DFT results

| crystal | space group | system | functional | remark | relaxation volume [Å³] | slope of the formation energy with tensile biaxial strain in the (001) plane [meV/%] | slope of the formation energy with tensile strain under uniaxial stress along [100] [meV/%] |
|---|---|---|---|---|---|---|---|
| theta-tantalum nitride | P-6m2, No. 187 | substitutional S on the N site (S_{N}) | RPBE | not checked against measurements | 9.2 | -293 | -104 |